We ran vdW-DF-C09 on a (10$\bar{1}$0)-oriented CaCu$_{2}$Al surface in R$\bar{3}$m (12.1 Å film) and found that its near-Fermi-level density of states (DOS, window half-width ≈ 0.2 eV) is 0.501 states/eV per atom.
When a (001)-oriented RbSb surface in P2$_{1}$2$_{1}$2$_{1}$ (6.4 Å film) is calculated with DFT-HSE06, the average distance from each atom to its closest neighbor is 3.234 Å, the geometric slab thickness excluding atomic radii is 5.041 Å and the separation of the closest pair of atoms is 2.872 Å.
When VNi$_{5}$ in Cmmm is calculated with OFR2, the calculated energy gap is 0.0 eV.
When a (11$\bar{2}$0)-oriented NaIBr$_{2}$ surface in P6$_{3}$/mmc (11.5 Å film) is calculated with DFT-HSE06, the calculated energy gap is 2.5 eV.
When a (101)-oriented Ta$_{3}$WMo$_{2}$ surface in P4/mmm (9.1 Å film) is calculated with r²SCAN+SOC, the surface energy σ is 3.4 J/m2.
We ran DFT-r2SCAN on AgCuTeO in P4/nmm (remark: doubtful) and found that its near-Fermi-level density of states (DOS, window half-width ≈ 0.2 eV) is 0.574 states/eV per atom.
When the point defect In$_\text{Sr}$ in α-strontium metatantalate (1 in 4) is calculated with DFT-HSE06 (remark: doubtful: two programs disagree under PBEsol), the total spin magnetic moment of the cell is 1 μB and the largest atomic spin magnetic moment is 0.327 μB.
We ran rVV10 on PdV2Te6 in C2/m and found that its min. optical phonon freq. at Γ (imag. as negative) is 48.45 cm^-1.
When the point defect Se$_\text{Te}$ (site 4 of 4) in Cd$_{5}$STe$_{4}$ in Cm (1 in 12) is calculated with GW (G0W0@r²SCAN), the calculated widest gap in the density of states around E$_{F}$ is 1.273 eV and the calculated energy gap between occupied and unoccupied states is 1.273 eV.
When the point defect W$_\text{Hf}$ in Sc$_{3}$HfPd$_{4}$ in R$\bar{3}$m (1 in 4) is calculated with r²SCAN+SOC, the near-Fermi-level density of states (DOS, window half-width ≈ 0.4 eV) is 0.719 states/eV per atom.
We ran DFT-HSE06 on the (100) surface of Fr2RbNbTe4 in I-42m (18.4 Å film) (remark: doubtful: the cells may differ in a second way, such as a distortion that only some of them made, so their differences needn't come from the stated change) and found that its calculated energy gap is 1.8 eV.
When Cr substituting for Ga in α-AgGaO2 in R-3m (1 in 7) is calculated with DFT-PBEsol, the total spin magnetic moment of the cell is 3 μB and the largest atomic spin magnetic moment is 2.771 μB.
When a (100)-oriented MgSn$_{2}$Sb$_{2}$ surface in Cmc2$_{1}$ (7.1 Å film) is calculated with DFT (LDA), the near-Fermi-level density of states (DOS, window half-width ≈ 0.2 eV) is 0.266 states/eV per atom.
We ran DFT-r2SCAN on K$_{2}$AgAs in Cmcm and found that its lattice constant a is 9.994 Å, its cell parameter along the b axis is 7.912 Å and its c lattice constant is 6.015 Å.
We ran DFT-r2SCAN on a slab cut parallel to the (010) plane of Sc$_{2}$ZrNiAu$_{2}$Al$_{3}$ (about 12 Å thick ({10-10} on the underlying hexagonal axes)) and found that its near-Fermi-level density of states (DOS, window half-width ≈ 0.2 eV) is 0.627 states/eV per atom.
We ran GW (G0W0@PBEsol) on the point defect V$_\text{Se}^{0}$ in GeSe$_{2}$ (germanium diselenide) in I$\bar{4}$2d (30-atom cell) and found that its calculated widest gap in the density of states around E$_{F}$ is 2.055 eV and its calculated energy gap between occupied and unoccupied states is 2.055 eV. Measurements on undoped GeSe2 (amorphous) find an optical gap of 2.24 eV (298 K, approximate).
When Ca2InGaPN in Imm2 is calculated with DFT-HSE06 (remark: doubtful: it includes the strain energy of another functional's geometry), the formation energy per atom is -0.6 eV/atom.
When ZrNb3CN3 in P3m1 is calculated with DFT-r2SCAN, the lattice constant a is 3.052 Å and the c lattice constant is 11.01 Å.
When Br substituting for Te (site 3 of 3) in Zr5Te6 in P-3m1 (1 in 18) is calculated with DFT-HSE06, the near-Fermi-level density of states (DOS, window half-width ≈ 0.4 eV) is 0.408 states/eV per atom.
When SrLaTeSe in R3m is calculated with DFT-PBEsol, the min. optical phonon freq. at Γ (imag. as negative) is 104.6 cm^-1.
When a (11$\bar{2}$0)-oriented TiCrC surface in R3m (8.9 Å film) is calculated with DFT-HSE06, the near-Fermi-level density of states (DOS, window half-width ≈ 0.2 eV) is 0.352 states/eV per atom.
When a (110)-oriented Co$_{2}$Ni$_{3}$ surface in I4/mmm (3.4 Å film) is calculated with DFT-PBEsol, the net magnetic moment μ is 1.2 μB per atom.
We ran DFT-HSE06 on Li$_{2}$IrSi$_{3}$ in P6$_{3}$/mmc and found that its near-Fermi-level density of states (DOS, window half-width ≈ 0.4 eV) is 0.230 states/eV per atom.
We ran DFT-HSE06 on the point defect Sc$_\text{Ba}^{0}$ (site 2 of 2) in Ba$_{3}$ScFe$_{2}$O$_{9}$ in P$\bar{3}$m1 (30-atom cell, from the pure elements) (remark: doubtful: it includes the strain energy of another functional's geometry) and found that its defect formation energy is -2.7 eV.
We ran optPBE-vdW on the point defect Sn$_\text{i}^{0}$ in Sn$_{3}$Ge$_{4}$ in P$\bar{1}$ (28-atom cell) and found that its near-Fermi-level density of states (DOS, window half-width ≈ 0.4 eV) is 0.155 states/eV per atom.
When Co$_{2}$Pt$_{3}$Ni$_{4}$ in C2/m is calculated with r²SCAN+rVV10, the net magnetic moment μ is 0.9 μB per atom.
When Ba$_{2}$Pd$_{6}$GaAl in R$\bar{3}$ is calculated with PET-OMat-S (machine-learned potential) (remark: without LO-TO splitting), the highest-frequency Γ mode without LO–TO splitting is 329 cm^-1.
We ran mBEEF on a (101)-oriented Ti$_{2}$Te surface in I4/mmm (13.0 Å film) (remark: doubtful: it includes the strain energy of another functional's geometry) and found that its surface energy σ is 1.6 J/m2.
We ran PET-OMat-S (machine-learned potential) on PdSeS in P3m1 (remark: doubtful: it includes the strain energy of another functional's geometry) and found that its alloy formation enthalpy from the P$\bar{3}$m1 parent compounds PdSe$_{2}$ and PdS$_{2}$ is 8.218 meV per atom.
We ran PBEsol+D3(BJ) on Ga$_{6}$AlSn in P4/mmm (remark: doubtful) and found that its near-Fermi-level density of states (DOS, window half-width ≈ 0.4 eV) is 0.476 states/eV per atom.
When the point defect Au$_\text{i}^{0}$ in Sc$_{5}$Rh$_{2}$Au in Fmmm (32-atom cell) is calculated with optB88-vdW, the near-Fermi-level density of states (DOS, window half-width ≈ 0.4 eV) is 0.929 states/eV per atom.
When MoCo$_{2}$Ni in I$\bar{4}$m2 is calculated with DFT-r2SCAN, the formation energy per atom is 0.1 eV/atom.